{"formula": "monoclinic Zn2GeSiN4", "sg": "P21", "xc": "DFT (r2SCAN)", "rms displacement of Si along the a axis at 298 K [Å]": 0.052, "u_rms(Si) along b at 298 K [Å]": 0.052, "Si c-axis RMS displacement at 298 K [Å]": 0.053, "rms displacement of N along the a axis at 298 K [Å]": 0.062, "u_rms(N) along b at 298 K [Å]": 0.061, "N c-axis RMS displacement at 298 K [Å]": 0.061}
{"formula": "Ca2Pt3Al9", "sg": "Cmcm", "xc": "DFT (r2SCAN)", "rms displacement of Al along the a axis at 298 K [Å]": 0.072, "u_rms(Al) along b at 298 K [Å]": 0.073, "Al c-axis RMS displacement at 298 K [Å]": 0.085}
{"formula": "tetragonal LiCu2AsS4", "sg": "I-42m", "xc": "DFT (r2SCAN)", "S c-axis RMS displacement at 298 K [Å]": 0.105, "root mean square atomic displacement (S, ⊥ c, 298 K) [Å]": 0.101}
{"formula": "tetragonal BaSrF4", "sg": "I41/amd", "xc": "DFT (r2SCAN)", "Ba c-axis RMS displacement at 298 K [Å]": 0.089, "root mean square atomic displacement (Ba, ⊥ c, 298 K) [Å]": 0.086, "Sr c-axis RMS displacement at 298 K [Å]": 0.087, "root mean square atomic displacement (Sr, ⊥ c, 298 K) [Å]": 0.087, "F c-axis RMS displacement at 298 K [Å]": 0.109, "root mean square atomic displacement (F, ⊥ c, 298 K) [Å]": 0.108}
{"formula": "orthorhombic BiCu3S4", "sg": "Pmn21", "xc": "DFT (r2SCAN)", "rms displacement of S along the a axis at 298 K [Å]": 0.144, "u_rms(S) along b at 298 K [Å]": 0.141, "S c-axis RMS displacement at 298 K [Å]": 0.150}
{"formula": "monoclinic SnAs2O4", "sg": "P21/c", "xc": "DFT (r2SCAN)", "rms displacement of O along the a axis at 298 K [Å]": 0.136, "u_rms(O) along b at 298 K [Å]": 0.140, "O c-axis RMS displacement at 298 K [Å]": 0.154}
{"formula": "monoclinic LaAlTe2", "sg": "Pm", "xc": "r²SCAN+rVV10", "rms displacement of Te along the a axis at 298 K [Å]": 0.093, "u_rms(Te) along b at 298 K [Å]": 0.093, "Te c-axis RMS displacement at 298 K [Å]": 0.088}
{"formula": "orthorhombic TlBF4", "sg": "Pnma", "xc": "DFT (r2SCAN)", "rms displacement of Tl along the a axis at 298 K [Å]": 0.170, "u_rms(Tl) along b at 298 K [Å]": 0.205, "Tl c-axis RMS displacement at 298 K [Å]": 0.185, "rms displacement of B along the a axis at 298 K [Å]": 0.179, "u_rms(B) along b at 298 K [Å]": 0.186, "B c-axis RMS displacement at 298 K [Å]": 0.176}
{"formula": "KLaP2S6", "sg": "P21/c", "xc": "DFT (r2SCAN)", "rms displacement of P along the a axis at 298 K [Å]": 0.107, "u_rms(P) along b at 298 K [Å]": 0.105, "P c-axis RMS displacement at 298 K [Å]": 0.099, "rms displacement of S along the a axis at 298 K [Å]": 0.125, "u_rms(S) along b at 298 K [Å]": 0.127, "S c-axis RMS displacement at 298 K [Å]": 0.117}
{"formula": "Cu2ZrTe2S", "sg": "C2/m", "xc": "DFT (r2SCAN)", "rms displacement of Cu along the a axis at 298 K [Å]": 0.119, "u_rms(Cu) along b at 298 K [Å]": 0.116, "Cu c-axis RMS displacement at 298 K [Å]": 0.112, "rms displacement of Zr along the a axis at 298 K [Å]": 0.088, "u_rms(Zr) along b at 298 K [Å]": 0.091, "Zr c-axis RMS displacement at 298 K [Å]": 0.091}
{"formula": "α-NaCuPO4", "xc": "DFT (r2SCAN)", "rms displacement of Na along the a axis at 298 K [Å]": 0.125, "u_rms(Na) along b at 298 K [Å]": 0.122, "Na c-axis RMS displacement at 298 K [Å]": 0.125, "rms displacement of Cu along the a axis at 298 K [Å]": 0.089, "u_rms(Cu) along b at 298 K [Å]": 0.098, "Cu c-axis RMS displacement at 298 K [Å]": 0.079}
{"formula": "Sm3NiGaS7", "sg": "P63", "xc": "DFT (r2SCAN)", "S c-axis RMS displacement at 298 K [Å]": 0.090, "root mean square atomic displacement (S, ⊥ c, 298 K) [Å]": 0.091}
{"formula": "monoclinic C8H8Br2", "sg": "P21/c", "xc": "r²SCAN+rVV10", "rms displacement of C along the a axis at 298 K [Å]": 0.153, "u_rms(C) along b at 298 K [Å]": 0.168, "C c-axis RMS displacement at 298 K [Å]": 0.165, "rms displacement of H along the a axis at 298 K [Å]": 0.232, "u_rms(H) along b at 298 K [Å]": 0.270, "H c-axis RMS displacement at 298 K [Å]": 0.267}
{"formula": "Ca5Ge3O11", "sg": "P-1", "xc": "DFT (r2SCAN)", "rms displacement of Ca along the a axis at 298 K [Å]": 0.093, "u_rms(Ca) along b at 298 K [Å]": 0.090, "Ca c-axis RMS displacement at 298 K [Å]": 0.093, "rms displacement of Ge along the a axis at 298 K [Å]": 0.075, "u_rms(Ge) along b at 298 K [Å]": 0.074, "Ge c-axis RMS displacement at 298 K [Å]": 0.069}
{"formula": "hexagonal Sm3CuSiS7", "sg": "P63", "xc": "DFT (r2SCAN)", "S c-axis RMS displacement at 298 K [Å]": 0.088, "root mean square atomic displacement (S, ⊥ c, 298 K) [Å]": 0.085}
{"formula": "rhombohedral NiSn(BO3)2", "sg": "R-3", "xc": "r²SCAN+U", "O c-axis RMS displacement at 298 K [Å]": 0.081, "root mean square atomic displacement (O, ⊥ c, 298 K) [Å]": 0.065}